crystal & case & method & remark & result \\
\hline
transition state for conversion of AlH(CH3)(NH2) and NH3 into AlH(NH2)2 and CH4 by homogeneous vapor-phase protonolysis & S = 0 pathway & ωB97X-D3(BJ) & - & abs(ν_imag) 1509 cm⁻¹; bond length d_Al–H of the additional bond between the two reacting species 1.81 Å; Al-H Mayer bond order (extra bond between the reactants) 0.17; net Hirshfeld charge on the first reactant moiety -0.04 e \\
transition state for conversion of SiH(CH3)(OH)2 and H2O into SiH(OH)3 and CH4 by homogeneous vapor-phase protonolysis & S = 0 pathway & ωB97X-D3(BJ) & - & abs(ν_imag) 1314 cm⁻¹; bond length d_Si–H of the additional bond between the two reacting species 1.81 Å; Si-H Mayer bond order (extra bond between the reactants) 0.15; net Hirshfeld charge on the first reactant moiety -0.01 e \\
the transition state of the gas-phase protolysis TaHCp2Cl2 + HCl → TaCp2Cl3 + H2 & singlet path & ωB97X-D3(BJ) & - & abs(ν_imag) 337 cm⁻¹; bond length d_Ta–H of the additional bond between the two reacting species 2.13 Å; Ta-H Mayer bond order (extra bond between the reactants) 0.18; net Hirshfeld charge on the first reactant moiety 0.29 e \\
transition state of the gas-phase ligand exchange Ni(Me-amd)2 + AlH3 → NiH(Me-amd) + AlH2(Me-amd) & singlet path, step 1 of 2; Me-amd: N,N'-dimethylacetamidinate & ωB97X-D3(BJ) & spin-contaminated & abs(ν_imag) 62 cm⁻¹; bond length d_Ni–Al of the additional bond between the two reacting species 2.63 Å; Ni-Al Mayer bond order (extra bond between the reactants) 0.20; net Hirshfeld charge on the first reactant moiety 0.23 e; magnitude of the net spin population on the first reactant's atoms 0.05 \\
the transition state of the gas-phase ligand exchange Rh(EtCp)(CO)2 + Al(CH3)3 → Rh(CH3)(CO)2 + Al(EtCp)(CH3)2 & singlet path, step 1 of 2 & ωB97X-D3(BJ) & - & abs(ν_imag) 145 cm⁻¹; net Hirshfeld charge on the first reactant moiety 0.25 e \\
the transition state of the gas-phase silylation Ni(dmap)2 + SiH2Cl2 → Ni(SiHCl2)(dmap) + Hdmap & triplet path, step 1 of 2; Hdmap: 1-dimethylamino-2-propanol, dmap: 1-dimethylamino-2-propoxide & ωB97X-V & - & abs(ν_imag) 1029 cm⁻¹; bond length d_Ni–Cl of the additional bond between the two reacting species 2.67 Å; Ni-Cl Mayer bond order (extra bond between the reactants) 0.27; net Hirshfeld charge on the first reactant moiety 0.16 e; net unpaired spin population on the atoms from the first reactant 1.98 \\
the transition state of the gas-phase protolysis AlH(CH3)2 + HBr → AlH(CH3)Br + CH4 & singlet path & ωB97X-D3(BJ) & - & abs(ν_imag) 555 cm⁻¹; net Hirshfeld charge on the first reactant moiety -0.06 e \\
transition state of the gas-phase ligand metathesis of InH2(CH3) with SiH4 yielding InH3 and SiH3CH3 & S = 0 pathway & ωB97X-D3(BJ) & - & abs(ν_imag) 478 cm⁻¹; bond length d_In–Si of the additional bond between the two reacting species 2.81 Å; In-Si Mayer bond order (extra bond between the reactants) 0.28; net Hirshfeld charge on the first reactant moiety 0.08 e \\
the transition state of the gas-phase abstraction Ni(Me-amd)2 + H → Ni(CH3NC(CH2)NCH3)(Me-amd) + H2 & doublet path; Me-amd: N,N'-dimethylacetamidinate & ωB97X-D3(BJ) & - & abs(ν_imag) 1508 cm⁻¹; net Hirshfeld charge on the first reactant moiety 0.01 e; net unpaired spin population on the atoms from the first reactant 0.56 \\
gas-phase abstraction TS connecting the reactants W(CH3)6 + OH to the products W(CH2)(CH3)5 + H2O & doublet PES & ωB97X-D3(BJ) & - & abs(ν_imag) 308 cm⁻¹; net Hirshfeld charge on the first reactant moiety 0.05 e; net unpaired spin population on the atoms from the first reactant 0.26 \\
the first transition state in the aqueous cleavage of the Nb-N bond of NbO(OH)2-NHNbO(OH)2 (a cluster model of the oxidised surface of a nitride of Nb) by F⁻ & 3 further explicit waters, etchant at 1 mol/L, a path on which the metal first binds the new group; at this point: Nb-F forms & B3LYP-D4/C-PCM & - & magnitude of the unstable-mode frequency 103 cm⁻¹ \\
gas-phase abstraction TS connecting the reactants SiH2I2 + NH2 to the products SiHI2 + NH3 & doublet PES & ωB97X-D3(BJ) & - & abs(ν_imag) 799 cm⁻¹; bond length d_Si–N of the additional bond between the two reacting species 3.05 Å; Si-N Mayer bond order (extra bond between the reactants) 0.13; net Hirshfeld charge on the first reactant moiety 0.01 e; net unpaired spin population on the atoms from the first reactant 0.28 \\
transition state for conversion of Nb(CH3)3Cl2 and N2H4 into Nb(NH2NH)(CH3)3Cl and HCl by homogeneous vapor-phase protonolysis & S = 0 pathway & ωB97X-D3(BJ) & - & abs(ν_imag) 591 cm⁻¹; net Hirshfeld charge on the first reactant moiety -0.26 e \\
the transition state of the gas-phase ligand exchange ZrF4 + SiH2Cl2 → ZrHF3 + SiHCl2F & singlet path, step 1 of 2 & ωB97X-D3(BJ) & - & abs(ν_imag) 100 cm⁻¹; bond length d_Zr–Si of the additional bond between the two reacting species 2.90 Å; Zr-Si Mayer bond order (extra bond between the reactants) 0.18; bond length d_Zr–Cl of the additional bond between the two reacting species 2.75 Å; Zr-Cl Mayer bond order (extra bond between the reactants) 0.32; net Hirshfeld charge on the first reactant moiety -0.08 e \\
transition state for conversion of Ta(CH3)3Cl2 and CH3CH2OH into Ta(CH3CH2O)(CH3)2Cl2 and CH4 by homogeneous vapor-phase protonolysis & S = 0 pathway & ωB97X-D3(BJ) & - & abs(ν_imag) 1262 cm⁻¹; bond length d_Ta–H of the additional bond between the two reacting species 2.10 Å; Ta-H Mayer bond order (extra bond between the reactants) 0.14; net Hirshfeld charge on the first reactant moiety -0.11 e \\
the transition state of the gas-phase silylation SiH2I2 + Si2Cl6 → SiH2ISiCl3 + SiCl3I & singlet path & ωB97X-D3(BJ) & - & abs(ν_imag) 179 cm⁻¹; net Hirshfeld charge on the first reactant moiety 0.37 e \\
the first transition state in the aqueous cleavage of the Zn-O bond of Zn(OH)(H2O)2-OZn(OH)(H2O)2 (a cluster model of an oxide of In, Ga, Zn or Sn, such as IGZO or ITO) by H2SO4 & 3 further explicit waters, etchant at 1 mol/L, its parts already together, a path on which the metal first binds the new group; at this point: Zn-O forms & B3LYP-D4/C-PCM & - & magnitude of the unstable-mode frequency 64 cm⁻¹; length of the partially formed Zn-O bond 2.639 Å \\
transition state for conversion of In(CH3)Cl2 and HCl into InCl3 and CH4 by homogeneous vapor-phase protonolysis & S = 0 pathway & ωB97X-D3(BJ) & - & abs(ν_imag) 1236 cm⁻¹; net Hirshfeld charge on the first reactant moiety 0.03 e \\
the first transition state in the aqueous cleavage of the Si-Br bond of Si(SiH3)3-Br (a cluster model of silicon after a halogen's etch) by HF & 3 further explicit waters, etchant at 1 mol/L, associative path; at this point: Si-F forms and 2 H transfers & B3LYP-D4/C-PCM & - & magnitude of the unstable-mode frequency 183 cm⁻¹ \\
transition state of the gas-phase ligand metathesis of ZrHCl3 with SiH4 yielding ZrH2Cl2 and SiH3Cl & S = 0 pathway & ωB97X-D3(BJ) & - & abs(ν_imag) 242 cm⁻¹; bond length d_Zr–Si of the additional bond between the two reacting species 2.77 Å; Zr-Si Mayer bond order (extra bond between the reactants) 0.37; bond length d_Zr–H of the additional bond between the two reacting species 2.23 Å; Zr-H Mayer bond order (extra bond between the reactants) 0.19; net Hirshfeld charge on the first reactant moiety -0.07 e \\
the transition state of the gas-phase ligand exchange SiHCl(CH3)2 + BH3 → SiH2ClCH3 + BH2CH3 & singlet path & ωB97X-D3(BJ) & - & abs(ν_imag) 217 cm⁻¹; bond length d_Si–B of the additional bond between the two reacting species 2.18 Å; Si-B Mayer bond order (extra bond between the reactants) 0.37; net Hirshfeld charge on the first reactant moiety 0.19 e \\
transition state for conversion of Sn(CH3O)3Cl and CH3OH into Sn(CH3O)4 and HCl by homogeneous vapor-phase protonolysis & S = 0 pathway & ωB97X-D3(BJ) & - & abs(ν_imag) 226 cm⁻¹; net Hirshfeld charge on the first reactant moiety -0.04 e \\
the transition state of the gas-phase reaction Ru(C2H5)Cp(CO)2 + Si(OH)2(OSiH3)2 → Ru(OSi(OH)(OSiH3)2)Cp(CO)2 + C2H6 & singlet path, step 1 of 2; second reactant: a molecular model of a geminal silanol; surface modeled: silica & ωB97X-D3(BJ) & - & abs(ν_imag) 818 cm⁻¹; bond length d_Ru–H of the additional bond between the two reacting species 1.95 Å; Ru-H Mayer bond order (extra bond between the reactants) 0.17; net Hirshfeld charge on the first reactant moiety 0.52 e \\
transition state for conversion of Rh(NH2)F5 and NH3 into Rh(NH2)2F4 and HF by homogeneous vapor-phase protonolysis & doublet PES & ωB97X-D3(BJ) & - & abs(ν_imag) 325 cm⁻¹; net Hirshfeld charge on the first reactant moiety -0.23 e; net unpaired spin population on the atoms from the first reactant 1.01 \\
activated complex of the insertion Pt(CH3)2(CO)2(g) + SiF2(g) → Pt(SiF2CH3)(CH3)(CO)2(g) & S = 0 pathway & ωB97X-D3(BJ) & - & abs(ν_imag) 292 cm⁻¹; net Hirshfeld charge on the first reactant moiety 0.10 e \\
the transition state of the gas-phase reaction HfCp2Cl2 + cyclo[OSiH2OSiH2] → Hf(OSiH2OSiH2(cyclo[CHCHCHCHCH]))CpCl2 & singlet path; second reactant: a molecular model of a siloxane ring of two Si; surface modeled: silica & ωB97X-D3(BJ) & - & abs(ν_imag) 152 cm⁻¹; bond length d_Cl–Si of the additional bond between the two reacting species 2.91 Å; Cl-Si Mayer bond order (extra bond between the reactants) 0.16; net Hirshfeld charge on the first reactant moiety 0.20 e \\
transition state of the gas-phase ligand metathesis of MoO2I2 with BCl3 yielding MoO2ClI and BCl2I & singlet channel, step 2 out of 2 & ωB97X-D3(BJ) & - & abs(ν_imag) 161 cm⁻¹; net Hirshfeld charge on the first reactant moiety 0.13 e \\
the transition state of the gas-phase ligand exchange Ni(dmap)2 + SiH(CH3)3 → NiH(dmap) + Si(CH3)3(OCH(CH2N(CH3)2)(CH3)) & singlet path; dmap: 1-dimethylamino-2-propoxide & ωB97X-D3(BJ) & - & abs(ν_imag) 66 cm⁻¹; bond length d_Ni–Si of the additional bond between the two reacting species 2.36 Å; Ni-Si Mayer bond order (extra bond between the reactants) 0.44; net Hirshfeld charge on the first reactant moiety 0.02 e \\
gas-phase transition state leading from Pt(CH3)2(CO)2 and CH4 to the oxidative-addition product PtH(CH3)3(CO)2 & S = 0 pathway & ωB97X-D3(BJ) & - & abs(ν_imag) 993 cm⁻¹; net Hirshfeld charge on the first reactant moiety 0.03 e \\